1. H-terminated Si(100)-(2×1) (one H per dimer atom), Cl atom (in AlCl2; bonded to Al; one of 2 alike) of the adsorbed product of the step Si-H* + AlCl3 → Si-AlCl2* + HCl, coverage 0.85 × 10¹⁴ cm⁻²: r2SCAN ΔSCF on r2SCAN+rVV10 geometries (remark: its lab check passed, but had no case like this; the product may have lower forms) E<sub>B</sub>(Cl 2p3/2) (adsorbate-free surface E<sub>vac</sub> = 0, calibrated to one experimental line) 204.25 eV
2. amorphous SiO2 with 4.1 OH per nm², Cl atom (bonded to Al; accepting an H bond from O; one of 2 alike) of intact adsorbed AlMeCl2, coverage 0.69 per nm²: r2SCAN ΔSCF on r2SCAN+rVV10 geometries (remark: its lab check passed, but had no case like this; one small patch, and a learned potential made the glass; the surface is metastable, as it has a lower form) E<sub>B</sub>(Cl 2p3/2) (adsorbate-free surface E<sub>vac</sub> = 0, calibrated to one experimental line) 204.83 eV
3. pristine RuAl(110), Cl atom (bonded to Al and 2 Ru of the surface; one of 2 alike) of reacted InCl3 (split into ClIn (on Ru) and 2 × Cl (on Al and Ru)), coverage 1.00 × 10¹⁴ cm⁻²: RPBE ΔSCF on r2SCAN+rVV10 geometries (remark: its lab check passed, but had no case like this; other products may be lower) binding energy E<sub>b</sub> of the chlorine 2p3/2 level with respect to the Fermi energy after calibration to one experimental line 198.87 eV
4. bare Ru(0001), Cl atom (bonded to 3 Ru of the surface) of reacted SiCl4 (split into Cl3Si (on Ru) and Cl (on Ru)), coverage 0.99 per nm²: PBEsol ΔSCF on r2SCAN+rVV10 geometries (remark: its lab check passed, but had no case like this; other products may be lower) binding energy E<sub>b</sub> of the chlorine 2p3/2 level with respect to the Fermi energy after calibration to one experimental line 198.93 eV